DFT results

1. FeAl [Pm-3m, No. 221], (211) slab, Fe termination (counter-surface Al), 16.2 Å slab relaxed in a 1×1 cell, plane-splitting cleavage, Fe site 0.72 Å under the top atom: r²SCAN (remark: a lower, probably false magnetic state was set aside) outward displacement from the ideal bulk position -0.02 Å, in-plane displacement from the bulk position 0.15 Å, Bader effective charge Q -1.30 e, d_min(Fe-Fe) 2.208 Å
2. the aqueous cleavage of the Si-Ge bond of SiH2(GeH3)-GeH3 (a cluster model of SiGe) by OH⁻, 4 further explicit waters, etchant at 1 mol/L, associative path: ωB97M-V/SMD//B3LYP-D4 (remark: this method missed its lab check; no saddle was found, so a constrained structure stands in for it) ΔE_elec of the Si–Ge bond-breaking transition state TS2 vs. separated reactants -26.3 kJ mol⁻¹
3. rutile-structured SnO2 (110) surface without adsorbates, etch step Br2(g) → Br (on 1 O) + Br (on 1 Sn) (Br2 breaking its Br-Br bond), lateral cell size: 1.29 nm²: transition-state theory on RPBE//r2SCAN+rVV10 (remark: not checked against measurements; may be too low, as electrons may enter the slab's coarsely sampled conduction band; sensitive to the slab's thickness) log10 of the rate constant in s⁻¹ for reaction from the adsorbed state at 25 °C 2.5, log10 of the rate constant in s⁻¹ for reaction from the adsorbed state at 250 °C 6.7
4. reaction Ni(iPr-dad)2* → Ni(iPr-dad)* + iPr-dad* on Ni/Si-terminated NiSi(111) precovered with 0.6 iPr-dad per nm², 1.54 nm² cell, iPr-dad: 1,4-diisopropyl-1,4-diazabutadiene: rev-vdW-DF2 (remark: the layer rearranges into a higher form than its reference, and a lower one may exist; DFT didn't follow the whole path) d_TS(Ni-N), breaking bond 2.13 Å, abs(ν_imag) at the TS, rigid slab 56 cm-1, net Bader charge on the adsorbate in the activated complex -1.51 e, zero-point energy correction to the forward activation energy -0.06 eV